At the r2SCAN level, VPdAu [C2/c] shows a Fermi-level DOS projected onto V 3d orbitals (per eV per V atom) of 1.00, a Fermi-level DOS projected onto Pd 4d orbitals (per eV per Pd atom) of 0.21 and a Fermi-level DOS projected onto Au 5d orbitals (per eV per Au atom) of 0.13.

At the r2SCAN level, Ga6Pt3Sr [P21/m] shows a Fermi-level DOS projected onto Sr 4d orbitals (per eV per Sr atom) of 0.45, a Fermi-level DOS projected onto Pt 5d orbitals (per eV per Pt atom) of 0.23, a Fermi-level DOS projected onto Ga 4s orbitals (per eV per Ga atom) of 0.055 and a Fermi-level DOS projected onto Ga 4p orbitals (per eV per Ga atom) of 0.39.

According to r2SCAN, Rh3Y2La [P-3m1] has a Fermi-level DOS projected onto La 5d orbitals (per eV per La atom) of 0.34, a Fermi-level DOS projected onto La 4f orbitals (per eV per La atom) of 0.034, a Fermi-level DOS projected onto Y 4d orbitals (per eV per Y atom) of 0.34 and a Fermi-level DOS projected onto Rh 4d orbitals (per eV per Rh atom) of 0.56.

At the r2SCAN level, RuAlInO6 [P-31c] shows a Fermi-level DOS projected onto In 5s orbitals (per eV per In atom) of 0.009, a Fermi-level DOS projected onto In 5p orbitals (per eV per In atom) of 0.016, a Fermi-level DOS projected onto Al 3p orbitals (per eV per Al atom) of 0.021, a Fermi-level DOS projected onto Ru 4d orbitals (per eV per Ru atom) of 0.96 and a Fermi-level DOS projected onto O 2p orbitals (per eV per O atom) of 0.30.